Simulation summary

[TM] Al2WO6 [P-31m], neutral Al vacancy, 27-atom cell: net spin magnetization integrated over the cell = 2.97 μ_B, maximum local spin moment = 0.332 μ_B
[B1WC] CsKMgPb [P21/m], Li substituting for Mg, 1 in 8: net spin magnetization integrated over the cell = 1 μ_B
[DFT (PBEsol)] trigonal RbLiCrO₄ [P31c], neutral Li monovacancy (VLi), 42 atoms/cell: net spin magnetization integrated over the cell = 1 μ_B, maximum local spin moment = 0.062 μ_B
[DFT (PBEsol)] Mn3Pt [Pm-3m], Ru substituting for Mn, 4.17% Ru (remark: doubtful: the cells may be in different spin or electronic states, so their differences needn't come from the stated change): net spin magnetization integrated over the cell = 9.736 μ_B
[Hartree-Fock] orthorhombic Rb₂KOCl [Cmcm], neutral Rb monovacancy (VRb), 30 atoms/cell: net spin magnetization integrated over the cell = 1 μ_B
[PBEsol+U] c-BP, copper at the boron position, substitution level 1/27: net spin magnetization integrated over the cell = 0.001 μ_B, maximum local spin moment = 0.000 μ_B
[r2SCAN meta-GGA] wurtzite-stannite Cu₂MnSiSe₄, Si-site Bi (BiSi), substituted fraction x = 1/4: net spin magnetization integrated over the cell = 19 μ_B, maximum local spin moment = 4.393 μ_B
[DFT (PBEsol)] cubic Cs₃SO₄F [P4̄3m], neutral interstitial O (Oᵢ), 36 atoms/cell: net spin magnetization integrated over the cell = 2 μ_B
[r²SCAN+D3(BJ)-ATM] monoclinic In₃Ga₅N₈ [Pm], neutral interstitial N (Nᵢ), 32 atoms/cell: net spin magnetization integrated over the cell = 1 μ_B, maximum local spin moment = 0.257 μ_B
[WC] rhombohedral CsTlBr₂ [R3̄m], neutral Cs monovacancy (VCs), 28 atoms/cell: net spin magnetization integrated over the cell = 0.995 μ_B, maximum local spin moment = 0.086 μ_B
[DFT (PBEsol)] monoclinic Ba₂CN₂BrI [Cm], neutral Ba monovacancy (VBa) (site 2 of 2), 28 atoms/cell: net spin magnetization integrated over the cell = 0.001 μ_B, maximum local spin moment = 0.127 μ_B
[optB88-vdW] Na4AgCl5 [C2/m], Se substituting for Cl (site 2 of 3), 1 in 15: net spin magnetization integrated over the cell = 1 μ_B, maximum local spin moment = 0.781 μ_B
[r²SCANh] tetragonal Ag₂Cu₂TiS₄ [I4̄2m], Ti-site Al (AlTi), substituted fraction x = 1/4 (remark: doubtful): net spin magnetization integrated over the cell = 1 μ_B
[WC] cubic Zr₃N₄, Zr-site Rh (RhZr), 16.7% Rh doping (remark: doubtful: the moment doesn't fit the electron count, so bands are partly filled on this k-mesh): net spin magnetization integrated over the cell = 0.676 μ_B, maximum local spin moment = 0.325 μ_B
[DFT-LDA] monoclinic Zr₂TiGeO₈ [P2], Ge-site Sb (SbGe), substituted fraction x = 1/4 (remark: doubtful: the smearing may have much effect on the result): net spin magnetization integrated over the cell = 0.954 μ_B, maximum local spin moment = 0.181 μ_B
[HSE06 hybrid DFT] CsRb2OsO4 [I-4m2], Rh substituting for Os, 1 in 4: net spin magnetization integrated over the cell = 5 μ_B, maximum local spin moment = 1.525 μ_B
[SOGGA11] trigonal Ca₉Sn₃O₂ [P3̄m1], neutral Ca monovacancy (VCa) (14-fold site), 28 atoms/cell: net spin magnetization integrated over the cell = 1.999 μ_B, maximum local spin moment = 0.036 μ_B
[rMGGAC] monoclinic In₃GaAl₂P₆ [Pm], neutral P monovacancy (VP) (site 6 of 6), 24 atoms/cell: net spin magnetization integrated over the cell = 1 μ_B, maximum local spin moment = 0.104 μ_B
[r2SCAN meta-GGA] monoclinic LaBi₃Fe₄O₁₂ [Pm], neutral Bi monovacancy (VBi) (site 3 of 3), 40 atoms/cell: net spin magnetization integrated over the cell = 37 μ_B, maximum local spin moment = 3.830 μ_B
[r2SCAN meta-GGA] rhombohedral MgMn₂SnO₆ [R3], O-site H (HO) (site 1 of 2), substituted fraction x = 1/24: net spin magnetization integrated over the cell = 33 μ_B, maximum local spin moment = 4.135 μ_B
[DFT (PBEsol)] GaAl5P3As3 [Pmm2], neutral Al vacancy (site 1 of 5), 24-atom cell (remark: doubtful): net spin magnetization integrated over the cell = 0.104 μ_B, maximum local spin moment = 0.010 μ_B
[vdW-DF-C09] rhombohedral HfV₂MoO₆ [R3], vanadium-site Ti (Ti_V) (site 1 of 2), substituted fraction x = 1/8 (remark: doubtful): net spin magnetization integrated over the cell = 7 μ_B, maximum local spin moment = 1.970 μ_B
[HSE12s] monoclinic Rb₅SrK₂Zn₄Ge₄ [Cm], large pair separation (remark: doubtful): net spin magnetization integrated over the cell = 0.000 μ_B
[DFT (PBEsol)] orthorhombic SrAl₂S₄ [Cccm], neutral Al monovacancy (VAl), 28 atoms/cell (remark: doubtful): net spin magnetization integrated over the cell = 0.426 μ_B, maximum local spin moment = 0.087 μ_B
[r2SCAN meta-GGA] orthorhombic Cs₂Ag₂HfSe₄ [C222], Hf-site Nb (NbHf), substituted fraction x = 1/4: net spin magnetization integrated over the cell = 1 μ_B, maximum local spin moment = 0.666 μ_B
[PBEsol+U] orthorhombic NiF₂ [Cmmm], Ni-site Al (AlNi), substituted fraction x = 1/8 (remark: doubtful: the moment doesn't fit the electron count, so bands are partly filled on this k-mesh): net spin magnetization integrated over the cell = 1.783 μ_B, maximum local spin moment = 1.752 μ_B
[HSEsol] cubic K₂NbSnO₆ [Fm3̄m], Nb-site vanadium, substituted fraction x = 1/4 (remark: doubtful: the k-mesh, or the interpolation on it, may be too coarse): net spin magnetization integrated over the cell = 2.506 μ_B, maximum local spin moment = 0.402 μ_B
[AM05] triclinic Pb₇Bi₄Se₁₃ [P1̄], neutral Se on the Bi site (SeBi) (site 1 of 2), 48 atoms/cell (remark: doubtful): net spin magnetization integrated over the cell = 0.001 μ_B, maximum local spin moment = 0.000 μ_B
[mBEEF] BaFe2B2O7 [R32], N substituting for O (2-fold site), 1 in 28 (remark: not the ground state): net spin magnetization integrated over the cell = 39 μ_B, maximum local spin moment = 4.100 μ_B
[r2SCAN meta-GGA] rhombohedral Mg₂FeTaO₆ [R3], O-site Cl (ClO) (site 1 of 2), 4.17% Cl doping (remark: not the ground state): net spin magnetization integrated over the cell = 19 μ_B, maximum local spin moment = 3.952 μ_B
[DFT (PBEsol)] CaMnCl₄, Mn-site Cr (CrMn) in a sheet, substituted fraction x = 1/6: net spin magnetization integrated over the cell = 29 μ_B, maximum local spin moment = 4.463 μ_B
[r²SCAN+D3(BJ)-ATM] rhombohedral Mg₂GaAl₃O₈ [R3m], neutral Mg on the Al site (MgAl), 56 atoms/cell (remark: doubtful: the cell isn't fully relaxed): net spin magnetization integrated over the cell = 1 μ_B, maximum local spin moment = 0.175 μ_B